harmonic transition-state theory on optB88-vdW//rev-vdW-DF2 run on the reaction NH3* + Cl* → NH2* + HCl* on Mo(111) (remark: the same calculation in rev-vdW-DF2 missed its lab check on barriers; freeing the products takes more than this barrier; a reactant or product has no intact minimum) finished: log₁₀(k1/s⁻¹), forward step, per site with θ = 1 for each adsorbed reactant, T = 200 °C = -5.0, log₁₀(k1/s⁻¹), forward step, per site with θ = 1 for each adsorbed reactant, T = 300 °C = -1.9, log₁₀(k1/s⁻¹), forward step, per site with θ = 1 for each adsorbed reactant, T = 400 °C = 0.2
harmonic transition-state theory on optB88-vdW//rev-vdW-DF2 run on the reaction (Cp)* → CHCHCHCHCH* on Rh(111) precovered with 9.9 O per nm², 1.01 nm² cell (remark: the same calculation in rev-vdW-DF2 missed its lab check on clean surfaces' barriers; the layer rearranges into a higher form than its reference, and a lower one may exist; the search may have missed a lower arrangement of the layer) finished: log₁₀ of the forward rate constant kf (s⁻¹) at 200 °C = -4.9, log₁₀ of the forward rate constant kf (s⁻¹) at 300 °C = -1.8, log₁₀ of the forward rate constant kf (s⁻¹) at 400 °C = 0.4, log10 kr (s⁻¹) for the reverse reaction at 300 °C = 11.7